DFT results

formula & symmetry & system & method & remark & result \\
\hline
In5AgMg4 & P4/mmm & (110) surface plane, 6.8 Å film & HSE06 hybrid DFT & doubtful & density of states within about 0.2 eV of the Fermi energy 0.392 states/eV per atom \\
Co8Mn & I4/mmm & - & HSE06 hybrid DFT & - & density of states within about 0.2 eV of the Fermi energy 0.409 states/eV per atom; spin polarisation of the electronic states near the Fermi level -52.83 %; maximum site-projected spin moment 3.865 μ_B \\
GaZnPdRh & - & (110)-cut slab, about 8 Å thick, with Sn for the outermost Ga & SCAN+rVV10 & - & density of states within about 0.2 eV of the Fermi energy 0.283 states/eV per atom \\
Ni2PdPtFe2 & P4/mmm & - & HISS & - & density of states within about 0.2 eV of the Fermi energy 0.316 states/eV per atom; spin polarisation of the electronic states near the Fermi level -34.65 %; maximum site-projected spin moment 3.384 μ_B \\
Y5Sc4Rh4 & I4/m & (101) surface, 11.8 Å film & vdW-DF3-opt2 & - & density of states within about 0.2 eV of the Fermi energy 0.964 states/eV per atom \\
CuAuBa2 & Fm-3m & (110) surface plane, 11.0 Å film & HSE12s & doubtful & density of states within about 0.2 eV of the Fermi energy 0.894 states/eV per atom \\
Al2Ni & I4/mmm & (100) surface plane, 10.0 Å film & DFT-LDA & - & density of states within about 0.2 eV of the Fermi energy 0.564 states/eV per atom \\
SnIn2Ni6Sb & P-6m2 & (11-20) surface plane, 4.1 Å film & DFT (PBEsol) & - & density of states within about 0.2 eV of the Fermi energy 0.853 states/eV per atom \\